Simulation summary

Ti₄CuAlN₂ [P6̄m2] | r2SCAN meta-GGA | optical dielectric constant (real part, 633 nm): 4.7 | imaginary relative permittivity (2nk) at 633 nm: 16
Sr₂Pt₆GeP [Pmmn] | r2SCAN meta-GGA | shortest Pt–P distance: 2.33 Å | shortest Pt–Ge distance: 2.50 Å | shortest Sr–Pt distance: 3.09 Å
C₁₄H₁₂F₁₂I₂N₂ [P1̄] | r²SCAN+rVV10 | hydrostatic pressure coefficient of the energy gap: -74.6 meV/GPa | calculated change in band gap per unit volumetric strain: 0.81 eV | calculated direct-gap volume deformation potential aV: 0.80 eV | modulus of hydrostatic compression: 10.9 GPa
CsAg₂InBr₆ [R3] | r²SCAN+rVV10 | hull distance: 71 meV/atom | cohesive energy Ec: 2.82 eV/atom | mass per unit volume: 5.08 g cm⁻³
zinc telluride (ZnTe) [Pmmn] | r²SCAN+rVV10 shifted to the HSE06 gap | calculated excess of the optical onset over the energy gap: 0.31 eV | photon energy at which the direct absorption coefficient reaches 10 μm⁻¹: 3.00 eV | direct absorption coefficient at 589 nm: 0.00 per μm | ideal solar conversion efficiency of a 0.5 micron thick PV cell without phonon-assisted absorption: 12.7 %
IrPdGe₂ [P2₁/m] | r2SCAN meta-GGA | reflectance dip wavelength: 620 nm | reflectance at the dip minimum: 45 %
SrNi₂Ge [R3̄m] | r2SCAN meta-GGA | atomic volume: 19.0 Å³ per atom
BaCu2Zn2As3 [Cmcm] | r2SCAN meta-GGA | average interband contribution to Im(ε) in the 800–2500 nm range: 11